Formula  Space group  Functional  Remark  Result
C4H6NiS6  P21/c  r²SCAN+rVV10  -  n(Ni 3d) per atom summed over filled states 8.7; Ni 3d-band center vs. VBM (occupied states) -2.07 eV; n(C 2p) per atom summed over filled states 3.2; n(H 1s) per atom summed over filled states 0.6; H 1s-band center vs. VBM (occupied states) -6.23 eV; n(S 3p) per atom summed over filled states 4.1
Pd3Au3Al  #65  DFT-r2SCAN  -  intraband plasma frequency 5.23 eV; r.m.s. Fermi speed 8.06 ×10⁵ m/s; product of resistivity and mean free path 15.3 ×10⁻¹⁶ Ω m²; min. plasma freq. 5.01 eV; maximum Drude plasma frequency 5.52 eV; best-axis ρλ 13.8 ×10⁻¹⁶ Ω m²
ZnCrSiO5  P-1  r²SCAN+U  -  mh* (11° from c) 1.4 m_e; hole eff. mass (8° from a) 3.0 m_e; hole mass 4° off the (010) normal 4.0 m_e
La2Ni9Zn  #65  DFT-r2SCAN  -  calculated band gap 0.00 eV
half-Heusler lithium zinc arsenide  -  r²SCAN shifted to the HSE06 gap  -  α at 589 nm (direct transitions only) 4.7 per μm; ideal solar cell efficiency for a 0.5 μm thick absorber with direct absorption only 28.3 %
C5H13NO  P21/c  DFT-r2SCAN  -  band gap Eg neglecting spin-orbit coupling (r2SCAN) 5.51 eV
ZrNb2Si  #63  DFT-r2SCAN  -  avg. Bader vol. (Zr) 15.8 Å^3; avg. Bader vol. (Nb) 19.0 Å^3; avg. Bader vol. (Si) 19.6 Å^3
Sc2IrSi3  #8  DFT-r2SCAN  -  shortest Ir–Si distance 2.35 angstrom; shortest Sc–Ir distance 2.77 angstrom; shortest Sc–Si distance 2.81 angstrom
SrIrGa  #129  DFT-r2SCAN  -  11 component of the elastic stiffness tensor in Voigt notation 137 GPa; 12 component of the elastic stiffness tensor in Voigt notation 32.2 GPa; 13 component of the elastic stiffness tensor in Voigt notation 23.2 GPa; 33 component of the elastic stiffness tensor in Voigt notation 41.9 GPa; 44 component of the elastic stiffness tensor in Voigt notation 27.1 GPa; 66 component of the elastic stiffness tensor in Voigt notation 51.8 GPa
SrLa(AsO4)2  I-4  DFT-r2SCAN  -  net magnetization 0.08 μB/atom
BaCu2Ga5  #71  DFT-r2SCAN  -  Vzz(Ba) 3.57 ×10²¹ V/m²; EFG asymmetry (Ba) 0.02; modulus of the barium nuclear quadrupole coupling e²Qq/h 20.4 MHz; highest pure quadrupole resonance frequency of barium 10.2 MHz; Vzz(Cu) 0.60 ×10²¹ V/m²; EFG asymmetry (Cu) 0.57
HfCuAl  #189  DFT-r2SCAN  -  Vzz(Hf) -21.7 ×10²¹ V/m²; EFG asymmetry (Hf) 0.55; modulus of the hafnium nuclear quadrupole coupling e²Qq/h 1767 MHz; highest pure quadrupole resonance frequency of hafnium 367 MHz; Vzz(Al) -0.84 ×10²¹ V/m²; EFG asymmetry (Al) 0.17
Mg3WPd12  P4/mmm  DFT-r2SCAN  -  avg. Bader vol. (Mg) 5.4 Å^3; avg. Bader vol. (W) 13.7 Å^3; avg. Bader vol. (Pd) 17.7 Å^3
Sr2In3Ge  #8  DFT-r2SCAN  metallic, and in good metals electrons carry most of the heat  B/G 1.96; longitudinal wave speed cL 3.45 km s⁻¹; transverse acoustic velocity 1.90 km s⁻¹; average acoustic velocity 2.12 km s⁻¹; Debye temp. 206 K; κ_min 0.43 W/(m·K)
Bi2CuF11  #2  DFT-r2SCAN  -  shortest Cu–F distance 1.87 angstrom; shortest Bi–F distance 2.00 angstrom
barium stannate  #62  DFT-r2SCAN  -  b-axis hole effective mass 2.2 m_e; mh* along c 3.5 m_e; hole effective mass along the a axis 24 m_e
Sc2PtAu  #123  DFT-r2SCAN  -  CIELAB lightness 70; a* (CIELAB colour) 10; color parameter b* 32; C*ab 34
Fr2PdF5  #123  DFT-r2SCAN  -  electron effective mass m* 0.80 m_e
nitromagnesite (Mg(NO3)2·6H2O)  -  r²SCAN+rVV10  -  average volume per atom 8.9 A^3/atom
LaMgPtAl  #36  DFT-r2SCAN  -  C_abs/V of a small sphere in water (400–700 nm) 17 μm²/μm³; C_abs/V of a small sphere in water (700–1350 nm) 5.9 μm²/μm³
Rb3AlO3  #12  r²SCAN shifted to the HSE06 gap  -  static index of refraction (electronic only) 1.66; high-frequency dielectric constant 2.75; refractive index n (λ = 589 nm) 1.68; birefringence in the long-wavelength limit 0.010; birefringence at a wavelength of 589 nm 0.011; constringence 41
C15H12N6OPbS2  P-1  r²SCAN+rVV10  -  shortest Pb–N distance 2.39 angstrom
NaSrPaO4  #74  r²SCAN shifted to the HSE06 gap  -  static index of refraction (electronic only) 1.74; high-frequency dielectric constant 3.04; refractive index n (λ = 589 nm) 1.77; birefringence in the long-wavelength limit 0.109; birefringence at a wavelength of 589 nm 0.115; constringence 41
Ca3Al4Si2  #189  DFT-r2SCAN  -  shortest Al–Si distance 2.69 angstrom; Al–Al nearest-neighbor distance 2.80 angstrom; shortest Ca–Al distance 2.96 angstrom